Simulation summary

compound; symmetry; method; result
SrNi; P6_3/mmc; r²SCAN+rVV10; "out-of-plane distance between a layer's outermost nuclei 3.88 Å; layer strain upon isolation from the bulk 1.3 %; basal spacing of the crystal 7.92 Å; d_min (interlayer, atom to atom) 4.56 Å"
AgFe2Br6Cl2; P-1; r²SCAN+U+rVV10; "out-of-plane distance between a layer's outermost nuclei 9.10 Å; basal spacing of the crystal 9.15 Å; d_min (interlayer, atom to atom) 3.64 Å"
TlBeSbCl6; P3; r²SCAN+rVV10; "out-of-plane distance between a layer's outermost nuclei 4.53 Å; layer strain upon isolation from the bulk -2.0 %; basal spacing of the crystal 6.11 Å; d_min (interlayer, atom to atom) 3.39 Å"
NaYAt4; P2/m; r²SCAN+rVV10; "out-of-plane distance between a layer's outermost nuclei 3.73 Å; basal spacing of the crystal 7.13 Å; d_min (interlayer, atom to atom) 4.22 Å"